Computed values

Within DFT (PBEsol), a 5-atom Pd cluster on the bare RuAl(110) surface (most stable isomer not lying flat on the surface) is found to have a minimum Pd-Pd interatomic distance in the cluster of 2.65 Å, a shortest distance to a surface Al atom of 2.43 Å, a net Bader charge of the cluster of -1.70 e, a μ_spin(cluster), Hirshfeld of 0.0 Bohr magnetons and an adhesion energy from a single-point free-cluster reference at the supported geometry (positive if bound) of 11.25 eV.